## orthorhombic In3Zr5 (Fmmm), (110)-oriented surface, 10.2 Å thick layer
r²SCAN+rVV10 results
calculated band gap Eg: 0.00 eV

## orthorhombic GaNi2Ca2C (Immm), (100)-oriented surface, 6.0 Å thick layer
PBEsol results
calculated band gap Eg: 0.00 eV

## monoclinic VK2Br6 (C2/m)
LDA results
calculated band gap Eg: 0.00 eV

## hexagonal BiSnPt2 (P-6m2), (11-20)-oriented surface, 4.2 Å thick layer
r²SCAN+SOC results
calculated band gap Eg: 0.00 eV

## BaCd (Pm-3m), (110) surface, 8.8 Å film
HSE06 results
calculated band gap Eg: 0.00 eV

## monoclinic Zr2Hf4CN5 (C2/m), (010)-oriented surface, 9.6 Å thick layer
SOGGA results
calculated band gap Eg: 0.00 eV

## Nb5Mn4Ru (P4/mmm), (110) surface, 6.5 Å film
HISS results
calculated band gap Eg: 0.00 eV

## rhombohedral PdMo3Se8 (R-3)
r²SCAN+SOC results
calculated band gap Eg: 0.00 eV

## orthorhombic ordered LaP0.2As0.8 (Immm)
HISS results
calculated band gap Eg: 0.20 eV

## monoclinic Ni2Co2Ir4Al3Sc5 (Pm)
HSE06 results
calculated band gap Eg: 0.00 eV

## Hf2Co6B (Fm-3m), (111) surface, 12.9 Å film
r2SCAN results
calculated band gap Eg: 0.00 eV

## monoclinic GaBi3O6 (P21/c), (001)-oriented surface, 12.2 Å thick layer
HISS+SOC results
calculated band gap Eg: 3.02 eV